First-principles data

1. Zr2BS in P63/mmc: DFT-PBEsol mean atomic volume 16 Å3/atom
2. MnTi7O8(SO4)8 in P1: DFT (r2SCAN) mean atomic volume 13 Å3/atom